{"compound": "tetragonal CdSc2ZrO", "space_group": "P4/mmm, no. 123", "method": "mBEEF", "energy of formation [eV per atom]": -1.39}
{"compound": "Sr2N2Cl", "space_group": "C2/c", "method": "DFT-HSE06", "energy of formation [eV per atom]": -1.16}
{"compound": "Ca3MgAs2N6", "space_group": "P1", "method": "PBEsol+D3(BJ)", "remark": "doubtful: it includes the strain energy of another functional's geometry", "energy of formation [eV per atom]": -0.73}
{"compound": "triclinic As4SO3", "space_group": "P1, no. 1", "method": "rVV10", "energy of formation [eV per atom]": -0.58}
{"compound": "orthorhombic ordered LaCo2Si0.5Ge1.5", "space_group": "Amm2, no. 38", "method": "SevenNet-l3i5 (machine-learned potential)", "energy of formation [eV per atom]": -0.66}
{"compound": "hexagonal SrAgBi", "space_group": "P-6m2, no. 187", "method": "PET-OMat-S (machine-learned potential)", "energy of formation [eV per atom]": -0.54}
{"compound": "rhombohedral BiSnSbTe4", "space_group": "R3m, no. 160", "method": "DFT-HSE06", "remark": "doubtful: it includes the strain energy of another functional's geometry", "energy of formation [eV per atom]": -0.21}
{"compound": "tetragonal ordered In2Sn0.5Ge0.5S", "space_group": "I-4, no. 82", "method": "TPSS", "energy of formation [eV per atom]": -0.17}
{"compound": "tetragonal BaGa2Sb", "space_group": "P4mm, no. 99", "method": "DFT-HSE06", "energy of formation [eV per atom]": -0.50}
{"compound": "cubic InSnBi", "space_group": "F-43m, no. 216", "method": "OFR2", "energy of formation [eV per atom]": 0.16}
{"compound": "L10 NiPd", "method": "DFT-PBEsol", "remark": "doubtful", "energy of formation [eV per atom]": 0.08}
{"compound": "cubic Sc4FeRu3", "space_group": "Im-3m, no. 229", "method": "MS0", "remark": "doubtful", "energy of formation [eV per atom]": -0.39}